bare Si(100) in the p(2×2) buckled-dimer reconstruction, O atom (in CO; bonded to C) of reacted W(CO)6 (split into C5O5W (on Si) and CO (on Si)), coverage 0.85 per nm² by r2SCAN on r2SCAN+rVV10 geometries (remark: other products may be lower) → ground-state Bader charge of O -1.06 e
amorphous InGaZnO4 generated with a cooling rate of 3 K/ps, Zn atom (bonded to 4 O; 2.54 Å from the defect) at interstitial H (charge -1; as a hydroxyl; nearest metals Ga at 2.4 Å, Ga at 2.5 Å, Zn at 2.5 Å, Ga at 2.6 Å and In at 2.7 Å) by r2SCAN (remark: such values missed their lab check; a learned potential made the glass; metals trap two of the electrons, and in HSE06 such forms are almost never as stable as charge +1; includes a lasting rearrangement of the glass) → C_Q(⁶⁷Zn) 14.9 MHz, ηQ 0.58
β-Si3N4, As(N), 6h N site, charge +2, As relaxed off the site, like an interstitial beside a vacancy by PBEsol (partly with r2SCAN force constants) + T-matrix (remark: not checked against measurements; the defect's scattering is probably a little low; a weak resonance can come from the cell's size; this method makes the pure crystal's conductivity far too high) → frequency of resonant phonon scattering 2.7 THz
SnPdY (Pnma), r2SCAN structure, axes b < a < c by HSE06 + Boltzmann transport with a constant mean free path (remark: the same calculation in r2SCAN missed its lab check) → single-band carrier concentration at 295 K from the absolute value of the mean RH 2.13 ×10²² cm⁻³, Hall mobility per nanometre of carrier mean free path (T = 295 K) 1.54 cm²/Vs
BN (F-43m), cleavage on the (110) plane, cut between atomic planes 1.28 Å apart, with B and N outermost on both sides by r2SCAN (remark: on a k-mesh that may miss the band edges) → calculated Eg with the two halves rigidly pulled apart by 1.4 Å 3.20 eV, calculated Eg with the two halves rigidly pulled apart by 1.9 Å 2.88 eV, calculated Eg with the two halves rigidly pulled apart by 2.6 Å 2.80 eV, calculated Eg with the two halves rigidly pulled apart by 3.6 Å 2.79 eV
the gas-phase dissociation Hdmamp → dmamp + H, parent molecule: 1-dimethylamino-2-methyl-2-propanol, dmamp: 1-dimethylamino-2-methyl-2-propoxyl radical by B2GP-PLYP-D3(BJ)//ωB97X-D3(BJ) (remark: not checked against measurements) → energy required to break the bond at T = 0 K 4.48 eV
gas-phase dissociative ionization e⁻ + Ga(NHMe)3 → Ga(NHMe)2 + NHMe⁺ (rearranged) + 2 e⁻ by PBE0-D3(BJ)//ωB97X-D3(BJ) (remark: not checked against measurements) → thermodynamic threshold energy at 0 K 9.43 eV
corundum (Al2O3), Ag(Al), charge -2, Ag relaxed off the site, no free-carrier scattering, averaged over directions by r2SCAN + T-matrix and Boltzmann transport (remark: this method missed its lab check on dopants that give free carriers; the defect's scattering is probably a little low; may not be converged in the phonon mesh) → lattice thermal conductivity (LTC) with 1 × 10^17 defects/cm^3 at T = 300 K 39.5 W/mK, phonon thermal conductivity at 300 K and a defect density of 1 × 10¹⁸ cm⁻³ 39.2 W/mK, lattice thermal conductivity at 300 K for a defect concentration of 1 × 10¹⁹ cm⁻³ 36.6 W/mK, kph (300 K, defect conc. 1e20 cm⁻³) 25.9 W/mK, κL at 300 K with 1 × 10²¹ defects/cm³ 10.9 W/mK
Cu substituting for Si at the Σ11 (113)[1-10] symmetric tilt grain boundary in fluorite NiSi2, one solute atom per 0.72 nm² by r2SCAN (remark: not checked against measurements; the solute relaxes over 1 Å off that site) → impurity segregation energy at the most favourable site with respect to a substitutional lattice site in bulk NiSi2 (negative = exothermic) 0.32 eV
CaF2 (Fm-3m), fluorite-type structure, in shear on (111) along [11-2], other stresses relaxed by r2SCAN → shear-induced dilatation at 1.4% shear strain 0.0 %, shear-induced dilatation at 3.5% shear strain 0.0 %, shear-induced dilatation at 7% shear strain 0.2 %, shear-induced dilatation at 10.5% shear strain 0.4 %, shear-induced dilatation at 14% shear strain 0.8 %
Mg-doped tetragonal (P42/nmc) HfO2 with Mg on 3.12% of cation sites and compensating vacancies on 1.56% of O sites, clamped to the polar phase's (001) plane at -1% biaxial strain, in its own lowest orientation, one quasi-random Hf31MgO63 cell by PBEsol (remark: not checked against measurements; the tetragonal cell is distorted, and is tetragonal only on average) → calculated band-gap energy (counting any defect levels) 4.3 eV
ZnO, Pd(Zn) by DD-RSH-CAM → PL FWHM (300 K, hole capture, initial charge 0) 0.59 eV